Simulation summary

Crystal & Space group & Case & Method & Result & experiment \\
\hline
Li$_{3}$EuPt$_{3}$Ni$_{5}$ & R3m, rhombohedral & - & PBE+U & lattice constant a 5.164 Å; lattice constant c 23.93 Å & - \\
cubic perovskite cesium cadmium fluoride & - & under uniaxial strain of +2.4% in the [001] direction & r²SCAN & density 5.487 g/cm³; mean distance to the nearest neighbour 2.429 Å; shortest distance from Cd to its first shell of neighbours 2.231 Å; longest distance from Cd to its first shell of neighbours 2.298 Å; mean transverse strain -0.569 % & unstrained CsCdF3 (perovskite (cubic), Pm-3m): density = 5.639 g/cm³ (298 K, X-ray) \\
La$_{5}$ScO$_{9}$ & P3m1, trigonal & - & LDA & volume 14.8 Å³/atom & - \\
Al$_{4}$MgZnO$_{8}$ & F$\bar{4}$3m, cubic & +2% biaxial strain in the (111) plane, other dimensions held & HSE06@PBE & theoretical smallest direct gap 5.669 eV & - \\
Pt$_{3}$Ge$_{2}$ & Cmcm, orthorhombic & -1.2% uniaxial strain along [010] & GGA-PBE & density of states within about 0.2 eV of the Fermi level 0.395 states/eV per atom & - \\
YAlO3 & R-3c & +2.25% biaxial strain in the (0001) plane & GGA-PBEsol & theoretical band gap 4.69 eV & - \\
SnGe$_{3}$Se$_{2}$Te$_{2}$ & Pm, monoclinic & -2% biaxial strain in the (001) plane & rev-vdW-DF2 & energy relative to the unstrained cell 7.549 meV/atom; mean in-plane stress, positive in tension -2.279 GPa & - \\
TlKPb$_{2}$I$_{6}$ & P4/mmm, tetragonal & - & GGA-PBE & hole mass (harmonic mean over directions) 0.107 m_e & - \\